amorphous InGaZnO$_4$ with a low mass density of 5.53 g cm⁻³, Ga atom (neighbours O at 1.85, 1.89, 1.92 and 2.04 Å; H at 1.68 Å; nearest metal In at 2.98 Å; 1.68 Å from the defect) at an O vacancy holding one H (charge +1; as H on metal; the missing O was bonded to 3 In and 1 Ga; nearest metals Ga at 1.9 Å, In at 2.3 Å, In at 2.4 Å, In at 2.5 Å and In at 3.0 Å)
functional: DFT (r2SCAN)
remark: such values missed their lab check; a learned potential made the glass; the sign means little, as η is near 1
quadrupole coupling C_Q of ⁷¹Ga: -11.6 MHz
field-gradient asymmetry η: 0.96